Simulation summary

When InBiSb2S3Te3 (Cm) (Cm order with 100% unlike pairs) is calculated with PBE0 (remark: doubtful), the n(589 nm) is 5.594.
We ran GLLB-SC on demicheleite-(Br) (BiSBr) ((010) biaxial strain, ε = +3.6%) and found that its CBM effective mass is 0.48 mₑ.
When XeF2 (I4/mmm) (+1.5% strain applied along the [001] axis) is calculated with DFT-LDA, the harmonic mean of the directional hole effective masses is 1.137 mₑ, the elastic strain energy is 0.589 meV per atom and the uniaxial stress (tension positive) is 0.856 GPa.
We ran GGA-PBEsol on Mg4Pd3Cu (R-3m) and found that its D(E) averaged from about 0.2 eV below to about 0.2 eV above E_F is 0.357 states/eV per atom, its isotropic shear modulus μ (Hill approximation) is 29.02 GPa, its Hill Young's modulus E_H is 79.15 GPa, its elastic stiffness c11 is 162.3 GPa, its elastic stiffness c12 is 72.43 GPa and its elastic stiffness c13 is 55.69 GPa.
When CaMgGe (P-62m) (+1.6% strain applied along the [0001] axis) is calculated with r²SCAN, the onset energy of strong light absorption (abs. coeff. 10/μm) is 1.551 eV, the reflectivity at 589 nm is 57.93 %, the n(589 nm) is 4.736, the optical constant k at λ = 589 nm is 3.482, the n(193 nm) is 0.890 and the optical constant k at λ = 193 nm is 1.919.
We ran HSE on YSc2S3 (P-3m1) (remark: doubtful: it includes the strain energy of another functional's geometry) and found that its enthalpy of formation is -2.05 eV per atom.
When Sc2CuInO5 (P3m1) (at a pressure of 9 GPa) is calculated with MACE-MPA-0 (machine-learned potential), the atomic volume is 11.5 Å^3/atom.
When ordered Hg0.2Zn0.8Se0.2Te0.8 (Cm) is calculated with GLLB-SC, the harmonic mean of the directional hole effective masses is 0.418 mₑ.
When A15 Nb3Si ((111) biaxial strain, ε = +1.2%) is calculated with PBEsol+DMFT, the long-time d-shell moment in the paramagnet (maximum over sites) is 0.159 μB, the maximum equal-time d-shell moment is 1.729 μB and the mass enhancement m*/m is 1.119.
We ran PET-OMat-S (machine-learned potential) on CrAu7 (P4/mmm) and found that its lowest zone-center optical phonon frequency (negative if imaginary) is 52.86 cm⁻¹.
We ran SCAN on CrRh (Pm-3m) and found that its magnetization M is 1.59 Bohr magnetons per atom.
We ran HSE06+D3 on rhombohedral S and found that its a is 10.92 Å, its c is 4.538 Å, its ρ_calc is 2.044 g/cm^3, its ⟨d_NN⟩ is 2.044 Å, its shortest center-to-vertex distance in the S coordination polyhedron is 2.044 Å and its longest center-to-vertex distance in the S coordination polyhedron is 2.044 Å. As measured, it has a = 10.818, c = 4.28 Å (rhombohedral, S6 rings, 298 K, X-ray diffraction) and a density of 2.14 g/cm³ (epsilon rhombohedral (S6 rings)).
We ran M06-SX on BaNiCl6 (R-3m) (at a pressure of 1 GPa) and found that its calculated E_gap is 1.45 eV.
When Ba2CuO3 (Immm) (-1.2% strain applied along the [010] axis) is calculated with PET-OMAD-S (machine-learned potential), the atomic volume is 16.6 Å^3/atom.
When RuSn2 (I4/mcm) (-1.6% strain applied along the [100] axis) is calculated with r²SCAN, the D(E) averaged from about 0.2 eV below to about 0.2 eV above E_F is 0.569 states/eV per atom, the elastic strain energy is 2.909 meV per atom and the uniaxial stress (tension positive) is -2.933 GPa.
We ran HSE on SrRu2Ga5 (Immm) and found that its atomic volume is 18.7 Å^3/atom.
When ordered Cs2Rb0.5K0.5Bi (P-62m) is calculated with HSE, the calculated E_gap is 0.42 eV.
We ran r²SCAN on AgTlMnTe2 (F222) and found that its enthalpy of formation is -0.41 eV per atom.
When TiAuAl (P63/mmc) (-0.75% biaxial strain in the (10-10) plane) is calculated with r²SCAN, the c is 5.711 Å, the ρ_calc is 9.363 g/cm^3, the ⟨d_NN⟩ is 2.648 Å, the shortest center-to-vertex distance in the Al coordination polyhedron is 2.544 Å, the longest center-to-vertex distance in the Al coordination polyhedron is 2.938 Å and the lattice strain perpendicular to the (10-10) planes is 0.601 %. In the lab, unstrained TiAuAl (InNi2 type, P63/mmc) shows a = 4.407, c = 5.829 Å (annealed at 500 C, quenched, X-ray powder diffraction).
When PuIn2 (Cmmm) is calculated with GGA-PBEsol (remark: not the ground state), the atomic volume is 23.7 Å^3/atom.
We ran r²SCAN on FePtPd3Ir3 (Pmm2) (on the lattice of FePtPd3Ni3) and found that its D(E) averaged from about 0.2 eV below to about 0.2 eV above E_F is 0.847 states/eV per atom, its spin polarization near the Fermi level is -1.74 % and its largest atomic spin magnetic moment is 3.188 μB.
We ran r²SCAN on Ba2AgAu4Sb3 (P-4m2) (+1.5% strain applied along the [110] axis) and found that its average Poisson strain is -0.566 %.
We ran r²SCAN on ordered In0.2Ga0.8N (Cm) (at a pressure of 6 GPa) and found that its harmonic mean of the directional hole effective masses is 0.383 mₑ.
When ordered W0.25Mo0.75S1.5Se0.5 (Imm2) (at a pressure of 1 GPa) is calculated with r2SCAN+D3(BJ), the longest center-to-vertex distance in the Se coordination polyhedron is 2.520 Å and the ΔV/V_0 is -2.013 %.